Task: estimate the transition-state theory on rev-vdW-DF2//r2SCAN+rVV10 result for the reaction AlH3(NMe3) → AlH2(NMe3)* + H* (AlH3(NMe3) = trihydrido(trimethylamine)aluminium) at a full inhibitor layer of (dimethylamino)trimethylsilane (bound by SiMe3(NMe2) → SiC5H14N* + ½ H2; 1.9 per nm²), less one molecule per cell, on bare ruthenium(0001) (A = 1.57 nm², P = 10 Pa) (remark: not checked against measurements; an unconfirmed saddle; assumes that the H is carried off; with estimated vibrations).
Answer: lg(r_net / s⁻¹) per site, competing pathways excluded, T = 150 °C 4.4, lg(r_net / s⁻¹) per site, competing pathways excluded, T = 250 °C 4.4 and lg(r_net / s⁻¹) per site, competing pathways excluded, T = 350 °C 4.3

Q: What does transition-state theory on HSE06-D3(BJ)//r2SCAN+rVV10 give for the reaction [C2F3O2]* + HfCp(NMe2)3 → NMe2* + [C2F3O2]Hf(C5H5)(NMe2)2 (HfCp(NMe2)3 = (cyclopentadienyl)tris(dimethylamido)hafnium) at a full inhibitor layer of CF3COOH (bound by CF3COOH + OH* → C2O2F3* + H2O; 3.4 per nm²), less one molecule per cell, on amorphous SiO2 with 4.1 OH per nm² (1.45 nm² cell, gas at 10 Pa) (remark: not checked against measurements; one patch of a glass that a learned potential made; the slab has a lower form; with estimated vibrations)?
A: The log10 of the first-order rate constant for reaction of the adsorbed species, in s⁻¹, at 250 °C is -5.6.

Q: What does transition-state theory on optB88-vdW//r2SCAN+rVV10 give for the reaction [C4H9S]* + HfCl4 → Cl* + [C4H9S]HfCl3* at a full inhibitor layer of butanethiol (bound by BuSH → C4H9S* + ½ H2; 6.1 per nm²), less one molecule per cell, on bare W(110) (1.48 nm² cell, gas at 10 Pa) (remark: not checked against measurements; from a constrained structure, not a true saddle; the product can fall back, so it assumes a further step that takes 1 s; the reference layer relaxed to a lower form; the top may be a constrained point on the way into the layer; with estimated vibrations)?
A: The lg(r_net / s⁻¹) per site, competing pathways excluded, T = 150 °C is -3.4, the lg(r_net / s⁻¹) per site, competing pathways excluded, T = 250 °C is -5.4 and the lg(r_net / s⁻¹) per site, competing pathways excluded, T = 350 °C is -6.8.

Q: What does transition-state theory on rev-vdW-DF2//r2SCAN+rVV10 give for the reaction Si-H* + MoCl5 → Si-Cl* + MoHCl4 on SiC (4H polytype, (0001) surface, one H bound to each top Si) (A = 0.98 nm², P = 10 Pa) (remark: this method missed its lab check on sticking probabilities; on the hexagonally stacked one of this polytype's two terraces)?
A: The Arrhenius activation energy of the reaction from the adsorbed state at 250 °C is 1.35 eV, the log10 of the first-order rate constant for reaction of the adsorbed species, in s⁻¹, at 250 °C is -1.1, the decadic logarithm of the reverse reaction rate constant, k in s⁻¹, at 250 °C is -3.6 and the log10 of the reactive sticking probability at 250 °C is -15.4.

Task: estimate the optB88-vdW//r2SCAN+rVV10 result for the reaction Si3H8 → SiH2(SiH3)* + SiH3* (opening one of the surface's Si-Si bonds) on Si(110) slab with one H adsorbed on each Si atom of the top layer (A = 1.25 nm² per cell) (remark: r2SCAN+rVV10 missed its lab check on barriers).
Answer: Ea from the adsorbed state 2.97 eV and transition-state energy relative to the separated reactants 2.48 eV

Q: What does r2SCAN+rVV10 give for tricarbonyl(trimethylenemethane)ruthenium adsorbed on a full inhibitor layer of butylsilane (bound by SiH3(nBu) → SiC4H11* + ½ H2; 5.6 per nm²), less one molecule per cell, on bare TiN(100) slab (A = 1.78 nm² per cell)?
A: The nearest molecule-to-inhibitor H-H distance is 2.23 Å, the precursor Ru height above the top non-hydrogen atom of the undisturbed layer is 1.9 Å and the Q_Bader(adsorbate) is -0.02 e.

Q: What does ωB97M-V//r2SCAN+rVV10 give for (cyclopentadienyl)tris(dimethylamido)hafnium adsorbed on a full inhibitor layer of octylphosphonic acid (bound by OctPO3H2 + OH* → PC8H17O3* + H* + H2O; 5.0 per nm²) on a-HfO2 (6.7 OH/nm²) (A = 1.19 nm² per cell) (remark: not checked against measurements; one patch of a glass that a learned potential made; the reference layer relaxed to a lower form)?
A: The molecular adsorption energy (negative if bound) is -0.73 eV.

Task: estimate the transition-state theory on ωB97M-V//r2SCAN+rVV10 result for the reaction O-H* + Ru(C6H6)(chd) → O-Ru(chd)(C6H6·H)* (Ru(C6H6)(chd) = (benzene)(1,3-cyclohexadiene)ruthenium) on beta-Si3N4 (0001) with 6.0 OH and 6.0 NH groups per nm² (A = 1.50 nm², P = 10 Pa) (remark: r2SCAN+rVV10 missed its lab check on sticking probabilities; a lower path may exist; the product can fall back, so it assumes a further step that takes 1 s; the slab has a lower form; with estimated vibrations).
Answer: lg(r_net / s⁻¹) per site, competing pathways excluded, T = 150 °C -19.9, lg(r_net / s⁻¹) per site, competing pathways excluded, T = 250 °C -19.0, lg(r_net / s⁻¹) per site, competing pathways excluded, T = 350 °C -18.4 and lg(r_net / s⁻¹) per site, competing pathways excluded, T = 450 °C -17.9

Q: What does rev-vdW-DF2//r2SCAN+rVV10 give for HfCl4 adsorbed on a full inhibitor layer of 3-hexyne (bound by hexyne + H* → C6H11*; 2.8 per nm²), less one molecule per cell, on wurtzite CoO(0001) with 5.7 bridging OH per nm² (a model of cobalt's native oxide) (1.40 nm² cell) (remark: not checked against measurements; includes a rearrangement of the surface; this method nearly closes the oxide's gap)?
A: The molecular adsorption energy (negative if bound) is -2.59 eV.

Task: estimate the r2SCAN+rVV10 result for the reaction O-H* + Ru(tmm)(CO)3 → O-Ru(CO)3(tmm·H)* (Ru(tmm)(CO)3 = tricarbonyl(trimethylenemethane)ruthenium) at a full inhibitor layer of aniline (bound by aniline + OH* → C6H6N* + H2O; 2.7 per nm²), less one molecule per cell, on amorphous MoO3 with 4.1 OH per nm² (a model of molybdenum's native oxide) (1.46 nm² cell) (remark: not checked against measurements; from a constrained structure, not a true saddle; one patch of a glass that a learned potential made).
Answer: transition-state energy relative to the separated reactants 0.14 eV, Ea from the adsorbed state 1.13 eV and ΔETS = ETS(with inhibitor) − ETS(without inhibitor), best site on each surface 0.09 eV

Task: estimate the rev-vdW-DF2//r2SCAN+rVV10 result for the reaction C2H3O2* + H2 → AcOH + H* at a full inhibitor layer of acetic acid (bound by AcOH → C2H3O2* + ½ H2; 5.2 per nm²) on bare cubic TaN(100), distorted (1.54 nm² cell) (remark: r2SCAN+rVV10 missed its lab check on layers' densities and losses; a structure isn't fully relaxed; the ideal slab's distortion is peculiar to this cell; the top comes before the co-reactant splits).
Answer: Ea from the adsorbed state 1.20 eV and transition-state energy relative to the separated reactants 1.15 eV

Q: What does transition-state theory on rev-vdW-DF2//r2SCAN+rVV10 (no better than guessing on published processes) give for the initial uptake of bis(N,N'-diisopropylacetamidinato)manganese with no inhibitor on bare (100)-oriented TiN relative to amorphous Si3N4 with surface group densities of 4.3 nm⁻² for NH2 and 4.3 nm⁻² for NH (precursor partial pressure 10 Pa) (remark: this method missed its lab check on sticking probabilities; first steps on ideal surfaces, not a film's selectivity; one patch of a glass that a learned potential made; the limits are for a further step that takes 1 s or no time; the slab has a lower form; this approach missed its lab check on selectivity; uptake on Si3N4 may be too high; uptake on TiN(100) may be too high)?
A: The lower bound on log₁₀(r_TiN(100)/r_Si3N4) at 350 °C is 0.4 and the upper estimate of the log10 relative uptake rate, TiN (100) versus Si3N4, at 350 °C is 2.1.

Q: What does rev-vdW-DF2//r2SCAN+rVV10 give for the reaction [C2H3O2]* + Hf(NMe2)4 → NMe2* + [C2H3O2]Hf(NMe2)3* (Hf(NMe2)4 = tetrakis(dimethylamido)hafnium) at a full inhibitor layer of acetic acid (bound by AcOH → C2H3O2* + H*; 3.2 per nm²) on bare C54-TiSi2(001) (1.57 nm² cell) (remark: not checked against measurements; the slab has a lower form)?
A: The reaction energy with the products still adsorbed, referenced to the separated reactants is -0.29 eV.

Task: estimate the rev-vdW-DF2//r2SCAN+rVV10 result for the reaction [C4H7O2]* + Ru(tmm)(CO)3 → [C4H7O2]Ru(tmm)(CO)2* + CO (Ru(tmm)(CO)3 = tricarbonyl(trimethylenemethane)ruthenium) at a full inhibitor layer of butanoic acid (bound by nPrCOOH → C4H7O2* + ½ H2; 6.1 per nm²) on bare copper(111) (A = 1.48 nm² per cell) (remark: not checked against measurements; from a constrained structure, not a true saddle).
Answer: transition-state energy relative to the separated reactants 4.15 eV and Ea from the adsorbed state 4.48 eV

Q: What does transition-state theory on r2SCAN+rVV10 give for the reaction MoF6 → MoF4* + F* + F* at a full inhibitor layer of aniline (bound by aniline → C6H6N* + ½ H2; 2.6 per nm²) on bare molybdenum(110) (A = 1.54 nm², P = 10 Pa) (remark: not checked against measurements; each molecule is taken to wait as the bound ion; the adsorbed precursor is ionized, so this holds only at about one per cell; the inhibitors move aside, over an unknown barrier; the product can fall back, so it assumes a further step that takes 1 s; with estimated vibrations)?
A: The lg(r_net / s⁻¹) per site, competing pathways excluded, T = 250 °C is 3.7, the lg(r_net / s⁻¹) per site, competing pathways excluded, T = 400 °C is 3.1 and the lg(r_net / s⁻¹) per site, competing pathways excluded, T = 550 °C is 2.3.

Task: estimate the transition-state theory on rev-vdW-DF2//r2SCAN+rVV10 result for the reaction O-H* + hexyne → O-(hexyne·H)* (hexyne = 3-hexyne) on disordered RuO2 layer on Ru(0001), with 3.8 OH per nm² (a model of ruthenium's native oxide) (1.57 nm² cell, gas at 10 Pa) (remark: this method missed its lab check on sticking probabilities; a structure isn't fully relaxed; its electronic state is in doubt; one patch of a glass that a learned potential made; other bonds change too; the path was followed in a higher electronic state; with estimated vibrations).
Answer: log10 of the first-order rate constant for reaction of the adsorbed species, in s⁻¹, at 250 °C 0.4